Calculations on LaRhPdIn2 (100) (P4/nmm) (9.1 Å thick layer) with DFT-HSE06 (remark: doubtful: it includes the strain energy of another functional's geometry) yield a surface energy of 0.88 J/m².
Calculations on Fe3Ge2 (10-11) (R-3m) (8.3 Å thick layer) with DFT-r2SCAN (remark: doubtful) yield a surface energy of 1.42 J/m².
Calculations on YZrAs (100) (P4/nmm) (8.1 Å thick layer) with DFT-HSE06 (remark: doubtful: it includes the strain energy of another functional's geometry) yield a surface energy of 1.47 J/m².
Calculations on the (100) surface of RbMgSb (P4/nmm) (12.1 Å film) with WC (remark: doubtful: it includes the strain energy of another functional's geometry) yield a surface energy of 0.47 J/m².
With DFT-HSE06, we obtain for Pt3Cu (110) (P4/mmm) (9.7 Å thick layer) (remark: doubtful: it includes the strain energy of another functional's geometry) a surface energy of 1.92 J/m².
Calculations on LaTiAlGe2 (100) (I-4m2) (10.2 Å thick layer) with r2SCAN+SOC (remark: doubtful: it includes the strain energy of another functional's geometry) yield a surface energy of 1.42 J/m².
Calculations on BaIrAlO6 (11-20) (P312) (10.1 Å thick layer) with r2SCAN+D3(BJ) yield a surface energy of 0.86 J/m².
With LAK, we obtain for the (100) surface of Ca2MoO5 (C2) (4.3 Å film) (remark: doubtful: it includes the strain energy of another functional's geometry) a surface energy of 1.50 J/m².
With PET-MAD-S 1.6 (machine-learned potential), we obtain for BaPtGa3 (100) (I4mm) (8.9 Å thick layer) a surface energy of 0.83 J/m².
Calculations on ordered SrNi2Ge0.5Si0.5 (10-10) (P-3m1) (3.5 Å thick layer) with HISS (remark: doubtful: it includes the strain energy of another functional's geometry) yield a surface energy of 1.48 J/m².
With vdW-DF-cx, we obtain for MgSc2B6 (10-10) (P6/mmm) (4.7 Å thick layer) (remark: doubtful: it includes the strain energy of another functional's geometry) a surface energy of 3.36 J/m².
Calculations on the (010) surface of calcium metatantalate (CaTa2O6) (C2/m) (7.6 Å thick layer) with mBEEF (remark: doubtful: it includes the strain energy of another functional's geometry) yield a surface energy of 0.96 J/m².